crystal; system; functional; remark; apparent activation barrier, referenced to the gas-phase reactant [eV]
reaction Ru(C6H6)(chd)* → Ru(chd)* + C6H6* on Al-terminated RuAl(100) precovered with 1.2 chd per nm²; 1.61 nm² cell, chd: 1,3-cyclohexadiene; RPBE//rev-vdW-DF2; DFT didn't follow the whole path; 2.54
CH3CH2I* decomposition to CH2CH2I* + H* over Ir(111) in the presence of coadsorbed ethylcyclopentadienyl (EtCp) at 1.9 nm⁻²; 1.61 nm² cell; optB88-vdW//rev-vdW-DF2; "the same calculation in rev-vdW-DF2 missed its lab check on clean surfaces' barriers; any barrier to entering the layer is left out; further bonds break past the saddle"; -0.65